1. La3InSi (space group Pm-3m, No. 221): PET-OMat-S (machine-learned potential) bulk modulus B 33 GPa
2. hexagonal La2O3, -1% uniaxial strain along [1-100]: DFT-PBE strain energy 0.379 meV/atom, longitudinal stress in uniaxial tension (+) or compression (−) -0.736 GPa
3. ordered InP0.25As0.75 (space group P-43m, No. 215), -0.8% uniaxial strain along [111]: GFN1-xTB (tight binding) (remark: without LO-TO splitting) highest Γ-point phonon frequency 325 cm-1
4. Sr2BiTaO6 (space group Pmm2, No. 25): SevenNet-l3i5 (machine-learned potential) cell volume per atom 17.1 Å³/atom